First-principles data

crystal  space group  case  theory  remark  result
MgO  Fm-3m  Bi on Mg's site  DD-RSH-CAM  -  distance from the Bi atom to its nearest neighbour, O (charge -3) 2.21 Å; displacement of the Bi atom from the lattice site (charge -3) 0.81 Å
PbZrO3  Pbam  Bi on Zr's site  DD-RSH-CAM  this charge state isn't settled  distance from the Bi atom to its nearest neighbour, O (charge +1) 2.03 Å; displacement of the Bi atom from the lattice site (charge +1) 0.08 Å; distance from the Bi atom to its nearest neighbour, O (charge -1) 2.22 Å; displacement of the Bi atom from the lattice site (charge -1) 0.09 Å; distance from the Bi atom to its nearest neighbour, O (charge -3) 2.20 Å; displacement of the Bi atom from the lattice site (charge -3) 0.60 Å